Simulation summary

## FeMnLa₃Se₇ (No. 173)
DFT-HSE06 results
calculated VBM–CBM gap: 1.95 eV

## Zr₃InN₂ (No. 194)
DFT-r2SCAN results
calculated VBM–CBM gap: 0.00 eV

## TcLa₂N₃ (No. 71), nonmagnetic calculation
DFT-r2SCAN results
calculated VBM–CBM gap: 0.00 eV

## Ca2SiO4 (P-3m1)
DFT-HSE06 results
calculated VBM–CBM gap: 5.11 eV

## ZnAg₂SiTe₄ (No. 82)
DFT-HSE06 results
calculated VBM–CBM gap: 1.56 eV

## TlNaS₃ (No. 8)
DFT-HSE06 results
calculated VBM–CBM gap: 1.94 eV

## Na₂S₄O₆·2H₂O (No. 5)
DFT-HSE06 results
calculated VBM–CBM gap: 4.94 eV

## Mn₅O₈ (No. 12)
DFT-HSE06 results
calculated VBM–CBM gap: 2.66 eV

## AlSiTe (No. 166)
DFT-HSE06 results
calculated VBM–CBM gap: 1.49 eV

## MnIr8 (I4/mmm)
DFT-r2SCAN results
calculated VBM–CBM gap: 0.00 eV

## AlCoFe₂ (No. 216)
DFT-r2SCAN results
calculated VBM–CBM gap: 0.00 eV

## Au2I3Br (P-1)
DFT-HSE06 results
calculated VBM–CBM gap: 0.91 eV